Calculated properties

Within r²SCAN, substitutional N on the As site in cubic boron arsenide (spin-1/2 defect with net charge -1, N in an off-center position) is found to have an interatomic distance from N to each of its 3 nearest B among the neighbours of N and of its original site of 1.56 Å, a N–B stretching force constant for the 3 nearest B atoms among the neighbors of N and of its initial site of 9.0 eV/Å², a distance r(N–B) to the 4th nearest B (counting atoms neighbouring N or its site before relaxation) of 2.83 Å and a longitudinal spring constant between nitrogen and its 4th nearest boron atom among the neighbors of its relaxed and initial positions of 0.4 eV/Å².